Compound  Symmetry  Method  Energy relative to the composition-weighted average of WIr3 and WRh3 in their P63/mmc forms [meV atom⁻¹]
Rh5IrW2  Amm2  RPA@r2SCAN  -8.983